Simulation summary

SrRh2Si in P63/mmc
functional: r²SCAN
formation energy from the elements: -0.77 eV per atom